When Al2Se2S (P1) is calculated with vdW-DF-cx (remark: doubtful: it includes the strain energy of another functional's geometry), the energy of mixing from Al2S3 and Al2Se3 in the Imm2 structure is 5.381 meV/atom.